Simulation summary

C1 I1 Y1, 2D sheet, uniaxial ε = +3% along the shortest lattice translation / GGA-PBE / in-plane lateral strain: -0.481 %
As2 Au1 Ba1 In1 in P3m1, under uniaxial strain of +3% in the [0001] direction / MACE-MPA-0 (machine-learned potential) / volume: 29.0 Å³ per atom
K2 Nb1 O6 Ta1 in C2 / GGA-PBE / heat of formation: -2.55 eV per atom
S3 Se1 W2, 2D sheet, biaxially strained in plane by +1% / PET-OMAD-S (machine-learned potential) / strain energy: 3.133 meV/atom / mean normal membrane stress (tension positive): 1.693 N/m